Simulation summary

Task: estimate the HSE06 with independent particles result for the scandium gallium oxide ScGaO3 (P63cm, hexagonal) (wavelength: 589).
Answer: linear absorption coefficient at a wavelength of 589 nm from HSE06 hybrid-functional bands 0 per μm, electronic dielectric constant ε_∞ (HSE06, IPA) 3.65 and Abbe number from the HSE06 band structure 43.8

Q: What does HSE06 with independent particles give for Be2Ge5N8 (P21/m) (wavelength: 589)?
A: The linear absorption coefficient at a wavelength of 589 nm from HSE06 hybrid-functional bands is 0 per μm, the electronic dielectric constant ε_∞ (HSE06, IPA) is 4.50 and the Abbe number from the HSE06 band structure is 37.0.